We ran binary-encounter-Bethe (BEB) theory on Hartree-Fock orbitals with an ωB97M-V threshold on gaseous NbCl5(NMe3) (name: pentachloro(trimethylamine)niobium) (remark: not checked against measurements) and found that its kiz (Maxwellian, Te = 2 eV) is 3.7e-16 m³/s, its kiz (Maxwellian, Te = 3 eV) is 3.9e-15 m³/s, its kiz (Maxwellian, Te = 5 eV) is 3.1e-14 m³/s and its kiz (Maxwellian, Te = 10 eV) is 1.8e-13 m³/s. When the reaction Al(CH3O)* → Al* + CH3O* on Al-terminated D023-ZrAl3(110) is calculated with RPBE//rev-vdW-DF2 (remark: this method puts whole depositions too far uphill), the ΔrE for separately adsorbed species is -0.49 eV. When the etch step (*Ge)GeH3 + HF(g) → *GeH + GeH3F(g) (HF breaking the last Ge-Ge back bond) on H-Ge(111) surface with each top Ge atom singly terminated (1.25 nm² slab model) is calculated with transition-state theory on HSE06-D3(BJ)//r2SCAN+rVV10 (remark: r2SCAN+rVV10 missed its lab check on barriers), the decadic logarithm of the barrier-crossing frequency per vacant site in s⁻¹ from the gas at 1 Torr and 25 °C is -25.9, the decadic logarithm of the barrier-crossing frequency per vacant site in s⁻¹ from the gas at 1 Torr and 250 °C is -13.7, the decadic logarithm of the barrier-crossing frequency per vacant site in s⁻¹ from the gas at 1 Torr and 600 °C is -7.1 and the log10 of the rate constant in s⁻¹ for reaction from the adsorbed state at 25 °C is -18.8. When Se incorporated on the O sublattice (Se_{O}) in bixbyite diindium trioxide (Ia-3) (net spin moment: 0 μB for charge +2, 1 μB for charge +1) is calculated with DD-r2SCAN (remark: one charge is never the lowest (negative U); such values missed their lab check), the vertical optical ionization energy, electron to the conduction band, initial charge state +1 is 3.08 eV. We ran rev-vdW-DF2 on SiH3SiH2 on Ni/Si-terminated NiSi(111) + 1.9 Me-amd/nm² precoverage (1.54 nm² cell, Me-amd: N,N'-dimethylacetamidinate) (remark: the layer rearranges into a higher form than its reference, and a lower one may exist; the search may have missed a lower arrangement of the layer) and found that its nearest-neighbor distance from adsorbate Si to surface Si is 2.35 Å, its longest intra-adsorbate Si-H bond length is 1.51 Å and its d(Si–Si) in the adsorbate is 2.36 Å. When the Pt–Ga complex (Pt_{Si}–Ga_{Si}) in elemental silicon-I (global-minimum configuration found for each charge state) is calculated with DFT-HSE06, the lowest principal value of the elastic dipole tensor for q = +1, EF = E_VBM (positive = expansive) is 0.3 eV, the intermediate principal component of the defect elastic dipole in charge state +1, Fermi energy at the valence-band maximum, positive for a defect that expands the host is 1.8 eV and the highest elastic dipole principal value for the defect with charge +1, Fermi level at the top of the valence band (expansion positive) is 1.8 eV. We ran RPBE on r2SCAN geometries on the recoil ejection of O from the surface of clean Ru(10-10) + 13.1 O/nm² (T = 0 K, cell area A = 0.92 nm², outward recoil ⊥ surface, outermost O bound to 2 substrate Ru atoms) (remark: the same calculation in r2SCAN missed its lab check on differences between elements' cohesive energies) and found that its vertical dissociation energy for removing a neutral oxygen atom at fixed geometry is 4.55 eV. We ran rev-vdW-DF2 on gaseous Sc(hfac)3 (from the crystal structure (P-3, Z = 6, primitive cell), Mo-analogue packing assumed (hypothetical)) and found that its lowest harmonic frequency ω_min is 6 cm⁻¹. We ran LAK on r2SCAN geometries on an O atom (bonded to 1 In, 1 Ga and 1 Zn; 3.59 Å from the defect) at interstitial H (charge +1; as a hydroxyl; nearest metals Ga at 2.4 Å, Zn at 2.5 Å, Ga at 2.7 Å, Zn at 2.8 Å and In at 2.9 Å) in a-InGaZnO (In:Ga:Zn = 1:1:2) (remark: such values missed their lab check; a learned potential made the glass) and found that its ¹⁷O quadrupolar coupling constant C_Q is 4.49 MHz. We ran PBEsol ΔSCF on r2SCAN+rVV10 geometries on an O atom (bonded to C, and to Si of the surface; O-C 1.34 Å, O-surface Si 1.65 Å) of intact adsorbed dicobalt hexacarbonyl tert-butylacetylene on bare β-Si3N4(0001) (coverage 0.67 per nm²) (remark: not checked against measurements; the surface is metastable, as it has a lower form; partly dissociated, with a bond stretched by over 18%; at best metastable, as a reacted form is lower; a bond of the surface opens) and found that its core-level O 1s binding-energy shift (relative to O bonded to C in gaseous CCTBA) is -1.13 eV. We ran DD-PBE0 on HSE06 geometries on the Zr–Zr complex (Zr_{Si}–Zr_{Si}) in α-quartz silicon(IV) oxide (P3221) (charge +1, spin 1/2, about C1 symmetry, nucleus: Si with 4 O at 1.59 to 1.63 Å, 3.5 Å from the atom with the most spin) and found that its Voronoi atomic spin population ρ is 0.000 electrons. We ran r2SCAN+rVV10//rev-vdW-DF2 on Al(CH3CH(CH2)CH3)3 adsorbed on Al/Sc-terminated Al3Sc(111) precovered with 15.3 Al per nm² (lateral cell area: 2.03 nm²) (remark: the same calculation in rev-vdW-DF2 missed its lab check on clean surfaces; the surface itself rearranges; an adsorbed state may be short-lived) and found that its Ead (negative = bound) is -1.18 eV and its E_ads − E_ads(clean surface), positive if weaker is 0.41 eV. We ran RPBE on a near-interface N DB (backed by 2 Si) in the SiO2/Si3N4 stack (2.8 Å into the amorphous Si3N4 from interface 2, total charge 0, reaction: N-H → bare N + H on a nearby anion) (remark: one path at one site in one model; not checked against measurements) and found that its energy change of the reaction (products minus reactants) is 1.30 eV. We ran RPBE//rev-vdW-DF2 on Co(CO)3(NO) adsorbed on Al/Co-terminated CoAl(110) precovered with 4.4 CH3 per nm² (0.91 nm² cell) (remark: a rough estimate, and no saddle) and found that its energy barrier for the molecule to penetrate the adlayer, relative to the gas phase is 1.78 eV. We ran optB88-vdW//rev-vdW-DF2 on the *Ta(CH3O)5(NH2) + *H → *Ta(CH3O)4(NH2) + *CH3OH step over N-terminated ε-phase TaN(10-11) (remark: this method puts whole depositions too far uphill; a bond is so stretched that an adsorbate may be little more than its pieces) and found that its ΔrE for separately adsorbed species is -0.19 eV. We ran ωB97M-V//ωB97X-D3(BJ) on the gas-phase silylation Co(tmeda)Cl2 + SiHCl3 → Co(SiCl3)(tmeda)Cl + HCl (tmeda: tetramethylethylenediamine) (remark: not checked against measurements) and found that its transition-state enthalpy relative to the free reactants at 298 K for the quartet pathway is 151.7 kJ/mol.